DFT results

Task: estimate the PBEsol ΔSCF on r²SCAN+rVV10 geometries result for a C atom (bonded to 2 H and 2 C; one of 2 alike) of intact adsorbed Ru(EtCp)2 on bare α-Al2O3(0001) (coverage 0.73 per nm²) (remark: not checked against measurements).
Answer: core-level C 1s binding-energy shift (relative to C bonded to 2 H and 2 C in gaseous Ru(EtCp)2) -0.07 eV

Q: What does r²SCAN ΔSCF on HSE06 geometries give for an added C atom (bonded to 4 C at 1.63 to 1.69 Å; 5.8 Å into the 4H-SiC from the interface at the Si face (0001) of 4H-SiC) at C on Si's site (charge 0; 5.8 Å into the 4H-SiC from the interface at the Si face (0001) of 4H-SiC) in a stack of nitrided SiO2 on the polar faces of 4H-SiC (remark: atoms' shifts narrowly missed their lab check; one small model of the interface)?
A: The ΔBE(C 1s) vs. the interior average of defect-free 4H-SiC is 3.29 eV.

Q: What does PBEsol ΔSCF on r²SCAN+rVV10 geometries give for a C atom (in C9H17N2Zr; bonded to 3 H and N; one of 4 alike) of reacted ZrCp(NMe2)3 (split into C9H17N2Zr (on O) and C2H6N (on Si)) on SiO₂ (amorphous, dried, strained and exposed Si, free OH: 1.4/nm²) (surface coverage 0.69 nm⁻²) (remark: not checked against measurements; one small patch, and a learned potential made the glass; the surface is metastable, as it has a lower form; other products may be lower)?
A: The C 1s CLS w.r.t. C coordinated to 3 H and 1 N in the free CpZr(NMe2)3 molecule is 0.11 eV.

Task: estimate the PBEsol ΔSCF on r²SCAN geometries result for C_O in rutile tin(IV) oxide (charge +4, atom: C with 3 O at 1.43 to 1.45 Å and 1 Sn at 2.35 Å, part of the defect) (remark: such values missed their lab check; metastable, as the same atoms form a lower defect; a lower, rearranged state exists).
Answer: C 1s core-level shift with respect to C_O in the +2 charge state 1.41 eV